First-principles data

YFe₂Ga₂C [P4/mmm], under biaxial strain of -1.5% in the (001) plane by SOGGA -> density of states within about 0.2 eV of the Fermi level 0.574 states/eV per atom, energy relative to the unstrained cell 8.190 meV/atom, mean in-plane stress, positive in tension -6.920 GPa
CaMgAgLa [F4̄3m] by PBEsol -> lowest optical phonon at the zone centre (negative if imaginary) 70.02 cm⁻¹
Na₃YP₂O₈ [C2/m] by r2SCAN+D3(BJ)-ATM -> mean electronic relative permittivity 2.592, long-wavelength refractive index (mean over directions) 1.610
CaZn₃Al₄ [P4/mmm] by PBEsol -> calculated band gap 0.00 eV